Computed values

r2SCAN meta-GGA run on KZnAs in P4/nmm finished: modulus of rigidity = 19 GPa, E-modulus = 48 GPa
r2SCAN meta-GGA run on YNiCuSi2 in I-4m2 finished: modulus of rigidity = 78 GPa, E-modulus = 196 GPa
r²SCAN+rVV10 run on TiNb3O6 in R-3 finished: modulus of rigidity = 79 GPa, E-modulus = 206 GPa
r2SCAN meta-GGA run on Cu2SnSe2S in Cmc21 finished: modulus of rigidity = 26 GPa, E-modulus = 69 GPa